Relaxed structures from a DFT study of Co(CO)3(NO) adsorbed on Al/Co-terminated CoAl(110) precovered with 4.4 CH3 per nm²

They can include metastable forms and reference structures, such as a clean host or a free molecule. Learned potentials proposed many of the starting structures, and made any amorphous part.

A slab (Al32C7Co33H12NO4, net moment 1 μB), relaxed in rev-vdW-DF2 with the first 32 atoms held:
89
Lattice="9.8332 0 0 -3.2777 9.2708 0 0 0 25" pbc="T T F"
Al 0 0 6
Co 2.458 0 6
Al 4.917 0 6
Co 7.375 0 6
Co -0.819 2.318 6
Al 1.639 2.318 6
Co 4.097 2.318 6
Al 6.555 2.318 6
Al -1.639 4.635 6
Co 0.819 4.635 6
Al 3.278 4.635 6
Co 5.736 4.635 6
Co -2.458 6.953 6
Al 0 6.953 6
Co 2.458 6.953 6
Al 4.917 6.953 6
Co 0.819 1.159 8.007
Al 3.278 1.159 8.007
Co 5.736 1.159 8.007
Al 8.194 1.159 8.007
Al 0 3.477 8.007
Co 2.458 3.477 8.007
Al 4.917 3.477 8.007
Co 7.375 3.477 8.007
Co -0.819 5.794 8.007
Al 1.639 5.794 8.007
Co 4.097 5.794 8.007
Al 6.555 5.794 8.007
Al -1.639 8.112 8.007
Co 0.819 8.112 8.007
Al 3.278 8.112 8.007
Co 5.736 8.112 8.007
Al 0.01 0.007 10.02
Co 2.448 0.007 10.031
Co 7.368 0.006 10.006
Co -0.796 2.307 10.016
Al 1.661 2.326 10.018
Co 4.097 2.318 9.988
Al 6.568 2.31 10.031
Co 0.818 4.638 9.967
Al 3.278 4.638 9.97
Co 5.744 4.638 10.016
Al 8.192 4.635 9.987
Al -0.019 6.947 10.03
Al 4.901 6.942 10.04
Co 2.436 6.957 9.995
Al 1.639 9.265 10.034
Co 7.365 6.948 10.069
Co 2.562 3.553 11.93
Co 5.715 8.194 11.946
Co 5.74 1.126 12.001
Al 0.103 3.444 11.997
Al 5.003 3.405 12.031
Co 7.433 3.536 11.975
Co -0.834 5.644 11.971
Co 4.023 5.66 11.973
Al 1.599 5.793 12.031
Co 0.828 8.033 12.02
Co 0.892 1.217 12.096
Al 3.334 1.179 12.059
Al 8.174 1.178 12.103
Al -1.512 8.115 12.12
Al 3.303 8.074 12.055
Al 6.435 5.775 12.194
N 6.89 7.795 13.322
C -1.133 4.256 13.555
C 2.813 4.927 13.629
H 7.678 3.74 13.742
C 4.874 1.654 13.82
C 1.078 1.399 13.885
O 6.774 6.463 13.857
H 2.806 3.899 14.049
H 3.793 5.385 13.95
C 0.3 7.968 14.015
Co 9.391 0.031 14.131
H -1.264 5.222 14.081
H 3.864 1.39 14.2
H -0.43 3.663 14.178
H 2.042 5.482 14.206
H 5.558 0.971 14.344
H 5.051 2.659 14.256
H 0.006 6.982 14.401
H -0.437 8.679 14.428
H 1.269 8.228 14.47
C 8.251 1.167 14.837
O 1.577 1.917 14.836
O 7.559 1.812 15.511
C 6.551 8.698 15.726
O 6.813 8.289 16.768

A slab (Al32C7Co33H12NO4, net moment 0.9 μB), relaxed in rev-vdW-DF2 with the first 32 atoms held:
89
Lattice="9.8332 0 0 -3.2777 9.2708 0 0 0 25" pbc="T T F"
Al 0 0 6
Co 2.458 0 6
Al 4.917 0 6
Co 7.375 0 6
Co -0.819 2.318 6
Al 1.639 2.318 6
Co 4.097 2.318 6
Al 6.555 2.318 6
Al -1.639 4.635 6
Co 0.819 4.635 6
Al 3.278 4.635 6
Co 5.736 4.635 6
Co -2.458 6.953 6
Al 0 6.953 6
Co 2.458 6.953 6
Al 4.917 6.953 6
Co 0.819 1.159 8.007
Al 3.278 1.159 8.007
Co 5.736 1.159 8.007
Al 8.194 1.159 8.007
Al 0 3.477 8.007
Co 2.458 3.477 8.007
Al 4.917 3.477 8.007
Co 7.375 3.477 8.007
Co -0.819 5.794 8.007
Al 1.639 5.794 8.007
Co 4.097 5.794 8.007
Al 6.555 5.794 8.007
Al -1.639 8.112 8.007
Co 0.819 8.112 8.007
Al 3.278 8.112 8.007
Co 5.736 8.112 8.007
Al 0.011 0.007 10.02
Co 2.449 0.007 10.031
Co 7.369 0.006 10.006
Co -0.795 2.307 10.017
Al 1.661 2.325 10.019
Co 4.097 2.318 9.988
Al 6.569 2.31 10.031
Co 0.819 4.638 9.967
Al 3.279 4.637 9.97
Co 5.744 4.638 10.017
Al 8.192 4.635 9.987
Al -0.018 6.947 10.03
Al 4.902 6.942 10.04
Co 2.437 6.957 9.994
Al 1.64 9.265 10.034
Co 7.366 6.948 10.069
Co 2.563 3.553 11.93
Co 5.716 8.194 11.946
Co 5.743 1.127 12.001
Al 0.104 3.444 11.998
Al 5.003 3.404 12.031
Co 7.435 3.536 11.975
Co -0.833 5.645 11.97
Co 4.024 5.659 11.973
Al 1.6 5.793 12.032
Co 0.829 8.034 12.021
Co 0.894 1.216 12.097
Al 3.336 1.178 12.059
Al 8.175 1.178 12.103
Al -1.513 8.113 12.117
Al 3.303 8.074 12.055
Al 6.436 5.774 12.194
N 6.891 7.794 13.323
C -1.13 4.259 13.555
C 2.815 4.927 13.629
H 7.681 3.745 13.744
C 4.879 1.66 13.82
C 1.085 1.392 13.887
H 3.796 5.384 13.949
O 6.771 6.462 13.858
H 2.809 3.898 14.048
C 0.334 7.961 14.021
Co 9.393 0.031 14.131
H -1.26 5.228 14.078
H 3.871 1.39 14.203
H -0.427 3.668 14.178
H 2.046 5.481 14.208
H 5.569 0.981 14.342
H 5.053 2.666 14.255
H 0.069 6.966 14.407
H -0.426 8.649 14.434
H 1.294 8.25 14.478
C 8.258 1.172 14.838
O 1.588 1.905 14.838
O 7.569 1.82 15.512
C 6.546 8.692 15.726
O 6.802 8.278 16.767

A slab (Al32C7Co33H12NO4), relaxed in rev-vdW-DF2 with the first 32 atoms held:
89
Lattice="9.8332 0 0 -3.2777 9.2708 0 0 0 25" pbc="T T F"
Al 0 0 6
Co 2.458 0 6
Al 4.917 0 6
Co 7.375 0 6
Co -0.819 2.318 6
Al 1.639 2.318 6
Co 4.097 2.318 6
Al 6.555 2.318 6
Al -1.639 4.635 6
Co 0.819 4.635 6
Al 3.278 4.635 6
Co 5.736 4.635 6
Co -2.458 6.953 6
Al 0 6.953 6
Co 2.458 6.953 6
Al 4.917 6.953 6
Co 0.819 1.159 8.007
Al 3.278 1.159 8.007
Co 5.736 1.159 8.007
Al 8.194 1.159 8.007
Al 0 3.477 8.007
Co 2.458 3.477 8.007
Al 4.917 3.477 8.007
Co 7.375 3.477 8.007
Co -0.819 5.794 8.007
Al 1.639 5.794 8.007
Co 4.097 5.794 8.007
Al 6.555 5.794 8.007
Al -1.639 8.112 8.007
Co 0.819 8.112 8.007
Al 3.278 8.112 8.007
Co 5.736 8.112 8.007
Co -0.806 2.301 10.012
Al 1.643 2.335 10.016
Al 6.57 2.322 9.978
Co 4.093 2.362 9.98
Co 0.813 4.631 10.014
Co 5.736 4.636 9.984
Al 8.198 4.601 10.027
Al 3.265 4.667 10.029
Co -2.45 6.927 9.994
Co 2.444 6.977 10.021
Al 4.915 6.952 9.982
Al 6.546 9.241 10.025
Co -0.816 9.26 10.022
Co 4.087 9.266 10.01
Al 4.913 0.007 10.055
Al -0.004 6.961 10.072
Co 0.861 1.172 11.933
Al 3.454 1.27 11.945
Co 4.132 5.901 11.947
Co 5.852 1.289 11.966
Co 7.337 3.373 11.972
Al 4.874 3.564 12.018
Co -0.827 5.7 12.024
Al 6.599 5.734 12.033
Al 1.629 5.814 12.028
Co 5.624 8.005 11.985
Al 8.291 1.083 12.068
Co 2.429 3.58 12.12
Al -1.743 8.021 12.059
Al 3.186 8.182 12.093
Al -0.042 3.43 12.158
Co 0.821 8.122 12.169
N 2.186 0.789 13.186
O -0.799 8.632 13.501
C 6.063 2.69 13.604
C 5.368 6.588 13.62
C 2.564 3.725 13.92
H 6.023 1.634 13.979
H 7.048 3.083 13.959
C -0.942 5.715 14.048
H 4.387 6.205 13.993
H 5.439 7.658 13.965
C 1.888 7.94 13.969
Co 1.28 2.07 14.179
H 5.301 3.233 14.202
H 6.133 6.054 14.221
H 2.968 8.015 14.234
H -1.048 6.744 14.422
H 1.563 6.998 14.443
H -1.751 5.112 14.484
H -0.009 5.312 14.481
H 1.405 8.777 14.492
O 2.964 4.301 14.879
C -0.153 2.716 14.958
O 8.754 2.908 15.633
C 1.984 1.581 15.708
O 2.435 1.214 16.703

A slab (Al32C7Co33H12NO4, net moment 0.7 μB), relaxed in rev-vdW-DF2 with the first 32 atoms held:
89
Lattice="9.8332 0 0 -3.2777 9.2708 0 0 0 25" pbc="T T F"
Al 0 0 6
Co 2.458 0 6
Al 4.917 0 6
Co 7.375 0 6
Co -0.819 2.318 6
Al 1.639 2.318 6
Co 4.097 2.318 6
Al 6.555 2.318 6
Al -1.639 4.635 6
Co 0.819 4.635 6
Al 3.278 4.635 6
Co 5.736 4.635 6
Co -2.458 6.953 6
Al 0 6.953 6
Co 2.458 6.953 6
Al 4.917 6.953 6
Co 0.819 1.159 8.007
Al 3.278 1.159 8.007
Co 5.736 1.159 8.007
Al 8.194 1.159 8.007
Al 0 3.477 8.007
Co 2.458 3.477 8.007
Al 4.917 3.477 8.007
Co 7.375 3.477 8.007
Co -0.819 5.794 8.007
Al 1.639 5.794 8.007
Co 4.097 5.794 8.007
Al 6.555 5.794 8.007
Al -1.639 8.112 8.007
Co 0.819 8.112 8.007
Al 3.278 8.112 8.007
Co 5.736 8.112 8.007
Al 0.01 0.019 9.991
Co 2.435 0.014 10.009
Al 4.912 0.003 9.973
Co -0.805 2.312 10.022
Al 1.648 2.333 10.014
Co 4.098 2.327 9.996
Al 6.564 2.308 10.038
Al -1.64 4.636 9.998
Co 0.831 4.628 9.985
Al 3.281 4.647 10.009
Co 5.726 4.638 10.041
Al 4.903 6.938 10.046
Al -0.015 6.95 10.036
Co 2.445 6.955 10.004
Co 4.099 9.268 9.996
Co 7.367 6.946 10.053
Co 5.779 8.218 11.908
Co 5.683 1.043 11.957
Al 3.244 1.19 11.996
Al 4.996 3.418 12.043
Al 0.074 3.456 12.034
Co 7.41 3.549 11.985
Co 2.499 3.575 11.972
Co -0.85 5.668 12.008
Al 1.552 5.841 12.025
Al 3.35 8.063 12.046
Co 0.893 8.18 11.959
Co 0.834 1.217 12.088
Al 8.122 1.178 12.098
Co 3.996 5.774 12.109
Al -1.513 8.096 12.075
Al 6.462 5.79 12.162
N 6.904 7.826 13.325
C 4.448 0.345 13.589
C -1.16 4.256 13.592
C 3.746 3.894 13.679
H 2.686 3.529 13.844
H 7.636 3.782 13.776
O 6.781 6.484 13.833
C 1.063 1.349 13.886
C 3.583 6.899 13.906
H 1.09 8.525 13.879
H 5.439 0.689 13.974
Co 9.361 0.052 14.113
H 4.387 3.117 14.149
H -1.248 5.244 14.09
H 3.39 7.972 14.135
H 3.694 0.857 14.22
H -0.471 3.657 14.223
H 3.855 4.763 14.328
H 2.749 6.382 14.409
H 4.538 6.697 14.411
C 8.129 1.125 14.763
O 1.599 1.817 14.842
O 7.335 1.686 15.403
C 6.454 8.72 15.724
O 6.662 8.302 16.776

A slab (Al32C7Co33H12NO4), relaxed in rev-vdW-DF2 with the first 32 atoms held:
89
Lattice="9.8332 0 0 -3.2777 9.2708 0 0 0 25" pbc="T T F"
Al 0 0 6
Co 2.458 0 6
Al 4.917 0 6
Co 7.375 0 6
Co -0.819 2.318 6
Al 1.639 2.318 6
Co 4.097 2.318 6
Al 6.555 2.318 6
Al -1.639 4.635 6
Co 0.819 4.635 6
Al 3.278 4.635 6
Co 5.736 4.635 6
Co -2.458 6.953 6
Al 0 6.953 6
Co 2.458 6.953 6
Al 4.917 6.953 6
Co 0.819 1.159 8.007
Al 3.278 1.159 8.007
Co 5.736 1.159 8.007
Al 8.194 1.159 8.007
Al 0 3.477 8.007
Co 2.458 3.477 8.007
Al 4.917 3.477 8.007
Co 7.375 3.477 8.007
Co -0.819 5.794 8.007
Al 1.639 5.794 8.007
Co 4.097 5.794 8.007
Al 6.555 5.794 8.007
Al -1.639 8.112 8.007
Co 0.819 8.112 8.007
Al 3.278 8.112 8.007
Co 5.736 8.112 8.007
Al 0.011 0.006 10.022
Co 2.449 0.005 10.032
Co 7.369 0.007 10.006
Co -0.794 2.305 10.016
Al 1.662 2.324 10.02
Co 4.098 2.317 9.989
Al 6.569 2.311 10.031
Co 0.824 4.636 9.965
Al 3.28 4.638 9.971
Co 5.745 4.639 10.017
Al 8.194 4.633 9.984
Al -0.017 6.947 10.027
Al 4.903 6.943 10.041
Co 2.438 6.957 9.993
Al 1.641 9.266 10.034
Co 7.365 6.948 10.068
Co 2.562 3.552 11.931
Co -0.832 5.647 11.949
Co 5.715 8.198 11.95
Co 5.744 1.13 12.001
Al 0.101 3.446 12.002
Al 5.004 3.405 12.031
Co 7.439 3.539 11.973
Co 4.025 5.661 11.973
Al 1.6 5.794 12.031
Co 0.828 8.035 12.021
Co 0.896 1.215 12.099
Al 3.335 1.174 12.06
Al 8.176 1.181 12.105
Al -1.519 8.097 12.125
Al 3.301 8.075 12.054
Al 6.447 5.777 12.201
N 6.878 7.791 13.335
C -1.137 4.275 13.554
C 2.817 4.931 13.629
C 4.884 1.67 13.819
H 7.678 3.772 13.764
C 1.089 1.395 13.888
O 6.719 6.468 13.877
H 2.805 3.9 14.044
H -1.258 5.26 14.05
H 3.797 5.385 13.954
C 0.353 7.961 14.025
Co 9.395 0.041 14.134
H 3.877 1.398 14.202
H -0.427 3.697 14.183
H 2.046 5.485 14.207
H 5.577 0.993 14.341
H 5.056 2.676 14.254
H 0.09 6.965 14.41
H -0.407 8.648 14.439
H 1.314 8.25 14.48
C 8.262 1.185 14.839
O 1.595 1.908 14.837
O 7.573 1.835 15.512
C 6.554 8.709 15.73
O 6.819 8.305 16.773

A slab (Al32C4Co32H12), relaxed in rev-vdW-DF2 with the first 32 atoms held:
80
Lattice="9.8332 0 0 -3.2777 9.2708 0 0 0 25" pbc="T T F"
Al 0 0 6
Co 2.458 0 6
Al 4.917 0 6
Co 7.375 0 6
Co -0.819 2.318 6
Al 1.639 2.318 6
Co 4.097 2.318 6
Al 6.555 2.318 6
Al -1.639 4.635 6
Co 0.819 4.635 6
Al 3.278 4.635 6
Co 5.736 4.635 6
Co -2.458 6.953 6
Al 0 6.953 6
Co 2.458 6.953 6
Al 4.917 6.953 6
Co 0.819 1.159 8.007
Al 3.278 1.159 8.007
Co 5.736 1.159 8.007
Al 8.194 1.159 8.007
Al 0 3.477 8.007
Co 2.458 3.477 8.007
Al 4.917 3.477 8.007
Co 7.375 3.477 8.007
Co -0.819 5.794 8.007
Al 1.639 5.794 8.007
Co 4.097 5.794 8.007
Al 6.555 5.794 8.007
Al -1.639 8.112 8.007
Co 0.819 8.112 8.007
Al 3.278 8.112 8.007
Co 5.736 8.112 8.007
Al 4.914 0.02 10.045
Al 1.634 2.318 10.001
Co 4.095 2.332 9.988
Al 6.557 2.321 9.996
Co 9.009 2.313 9.999
Co 0.795 4.649 9.995
Co 5.738 4.634 9.999
Al 3.268 4.651 10.02
Co -2.449 6.939 9.995
Co 2.461 6.959 10.001
Al 4.92 6.951 9.999
Co -0.801 9.258 10.004
Co 4.095 9.269 10.005
Al 6.559 9.252 10.036
Al 8.198 4.618 10.053
Al 0.003 6.958 10.067
Co 0.855 1.167 11.944
Co 2.414 3.469 11.925
Co 5.805 1.268 11.987
Co 7.334 3.367 11.999
Al 4.836 3.534 12.042
Al 6.606 5.755 12.031
Co 4.111 5.885 11.988
Co 5.657 8.019 12.011
Al 8.276 1.085 12.065
Al 3.282 1.203 12.086
Al -0.019 3.456 12.111
Co -0.825 5.777 12.079
Al 1.651 5.793 12.051
Al -1.661 8.113 12.067
Co 0.828 8.185 12.053
Al 3.19 8.17 12.064
C 6.087 2.675 13.626
C 5.348 6.597 13.617
H 4.338 6.142 13.871
C 1.651 7.973 13.947
H 6.025 1.615 13.987
H 7.087 3.051 13.974
C -1.088 5.919 14.097
H 5.332 7.62 14.061
H 5.328 3.226 14.22
H 6.082 6.028 14.221
H 2.668 8.28 14.279
H 1.504 6.971 14.383
H -1.806 5.194 14.513
H -0.109 5.666 14.532
H -1.358 6.915 14.49
H 0.976 8.672 14.467
